Simulation summary

[PET-MAD-S 1.6 (machine-learned potential)] YScAl₄N₆ [Pm]: bulk modulus = 140 GPa